First-principles data

amorphous phase of InGaZnO4 (270 K/ps quench), O atom (bonded to 1 In and 2 Ga; 3.24 Å from the defect) at an O vacancy holding one H (charge -1; as H on metal; the missing O was bonded to 2 In, 1 Ga and 1 Zn; nearest metals Ga at 1.8 Å, Zn at 1.9 Å, In at 2.3 Å, In at 3.5 Å and In at 3.6 Å) by r²SCAN (remark: not checked against measurements; a learned potential made the glass; metals trap two of the electrons, and in HSE06 such forms are almost never as stable as charge +1; includes a lasting rearrangement of the glass; without the cell's charged background, about 0.2 eV higher per unit of positive charge; with the core hole its sign may differ) → initial-state O 1s binding-energy shift (relative to its element's mean in the defect-free film) -0.19 eV, initial-state O 1s binding-energy shift (relative to the same atom without the defect) -0.29 eV
a-In–Ga–Zn–O with cation ratio In:Ga:Zn = 1:1:2, In atom (neighbours O at 2.05, 2.07, 2.17, 2.27 and 2.42 Å; nearest metal Zn at 3.10 Å; 3.54 Å from the defect) at an O vacancy (charge +2; the missing O was bonded to 1 In, 1 Ga and 2 Zn; nearest metals Zn at 1.8 Å, In at 2.3 Å, Zn at 2.5 Å, Zn at 3.0 Å and Ga at 3.1 Å) by LAK on r2SCAN geometries (remark: such values missed their lab check, which had only other elements; a learned potential made the glass; includes a lasting rearrangement of the glass; the sign means little, as η is near 1) → quadrupole coupling C_Q of ¹¹⁵In -377 MHz, field-gradient asymmetry η 0.92
gas-phase ion-pair formation e⁻ + ZrCp2Cl2 → ZrCp2Cl⁺ + Cl⁻ + e⁻ by r2SCAN-D4//ωB97X-D3(BJ) (remark: not checked against measurements) → thermochemical threshold energy at 0 K 6.95 eV
Pca2_1 HfO2 (001) slab in vacuum (6 cation layers), polar axis c, with 3 H2O taken up on each face and 1 × (H⁺ taken off on the positive face and H⁺ added on the negative face) per 26 Å² cell by r2SCAN+rVV10 (remark: not checked against measurements) → mean cation Bader charge in cation layer 1 (counted from the polarization's positive face) 2.66 e, mean cation Bader charge in cation layer 2 (counted from the polarization's positive face) 2.66 e, mean cation Bader charge in cation layer 3 (counted from the polarization's positive face) 2.66 e, mean cation Bader charge in cation layer 4 (counted from the polarization's positive face) 2.66 e, mean cation Bader charge in cation layer 5 (counted from the polarization's positive face) 2.66 e, mean cation Bader charge in cation layer 6 (counted from the polarization's positive face) 2.67 e
intermediate in the aqueous cleavage of the Ge-Si bond of Ge(OSiH3)(SiH3)2-SiH3 (a cluster model of SiGe under its native oxide) by HF2⁻, 3 further explicit waters, etchant at 1 mol/L, associative path; at this point: adduct by B3LYP-D4/C-PCM → Ge-Si distance (bond to the leaving group) 2.384 Å, Ge-F distance (new bond) 2.355 Å, angle between the new bond and the bond to the leaving group 78 degrees
gas-phase ligand-exchange reaction SnCl4 + Zn(C2H5)2 → Sn(C2H5)Cl3 + Zn(C2H5)Cl by ωB97M-V//ωB97X-D3(BJ) → Eckart tunneling factor at the highest transition state (100 °C) 1, Eckart tunneling factor at the highest transition state (200 °C) 1, Eckart tunneling factor at the highest transition state (300 °C) 1, Eckart tunneling factor at the highest transition state (400 °C) 1
ScNi2Si2 [No. 139], r2SCAN structure by PBEsol + Boltzmann transport with a constant relaxation time (remark: the same calculation in r2SCAN missed its lab check on Hall coefficients for a constant mean free path) → ordinary weak-field Hall coefficient at 295 K (negative if electron-like) (field along a) 1.31 ×10⁻¹⁰ m³/C, ordinary weak-field Hall coefficient at 295 K (negative if electron-like) (field along c) -0.979 ×10⁻¹⁰ m³/C, ordinary weak-field Hall coefficient at 295 K (negative if electron-like) (averaged over directions) 0.547 ×10⁻¹⁰ m³/C
monoclinic Ga2O3, Fe_Ga defect, charge 0, spin 5/2, on the Ga site with 6 O at a mean 2.00 Å, about Cs symmetry by r2SCAN on HSE06 geometries → net spin on all the Fe atoms 4.20 electrons, net spin on all the Ga atoms 0.04 electrons, net spin on all the O atoms 0.76 electrons
V_O near the HfO2/Si(001) interface, 1.0 Å into the amorphous HfO2 from interface 2, the lower (001) face of Si against HfO2, at a site bonded to 1 Hf + 1 Si by HISS (remark: one site in one model; a lower structure may be missing; the same calculation in HSE06 missed its lab check) → effective correlation energy U (charge +1) 0.18 eV
a 5-atom Ni cluster on bare TiN(111), ending in Ti, lowest form found, unreacted with the surface by RPBE (remark: the same calculation in r2SCAN+rVV10 missed its lab check; the slab's magnetism may be an artefact) → energy per atom relative to the bulk metal -0.24 eV, binding energy per atom against free atoms (positive if bound) 4.37 eV, energy to split into adsorbed clusters of 3 and 2 atoms 0.47 eV
GaN, nearest-neighbor V_Ga–O_N pair, charge -2 by r²SCAN (remark: such values missed their lab check, which had only other elements) → initial-state Ga 2p binding-energy shift from the perfect crystal (mean over 3 atoms 2.4 Å from the defect's centre) -0.46 eV, initial-state Ga 2p binding-energy shift from the perfect crystal (mean over 3 atoms 3.3 Å from the defect's centre) -1.10 eV, initial-state Ga 2p binding-energy shift from the perfect crystal (mean over 2 atoms 3.8 Å from the defect's centre) -1.10 eV, initial-state Ga 2p binding-energy shift from the perfect crystal (mean over 2 atoms 4.1 Å from the defect's centre) -1.12 eV
Co [No. 194], Co vacancy at the basal ⟨a⟩-type edge dislocation, Burgers vector 1/3⟨11-20⟩, line along ⟨1-100⟩, glide plane (0001), one defect per 8.7 Å of line by RPBE → distance of its best site from the core's centre 3.8 Å